First-principles data

According to PET-OMat-S (machine-learned potential), Ru5CoNi2 [I4/mmm] (remark: without LO-TO splitting) has a highest zone-center phonon of 234 cm-1.

According to PBEsol, Re3Si [Fm-3m] has a formation energy of 0.11 eV/atom. As measured, Re3Si (phase not stated) has a formation enthalpy of -12.6 kcal/mol (298 K).

At the r2SCAN level, FeCoMn [Pnma] (+1% uniaxial strain along [010]) shows a volume of 10.1 Å³/atom.

At the r2SCAN level, Pt3Pd4 [R3] shows a density of states within about 0.2 eV of the Fermi level of 1.833 states/eV per atom, a shear modulus (Hill average) of 50.67 GPa, a Young's modulus (Hill average) of 141.3 GPa, an elastic constant C11 of 297.6 GPa, an elastic constant C12 of 189.6 GPa and an elastic constant C13 of 178.0 GPa.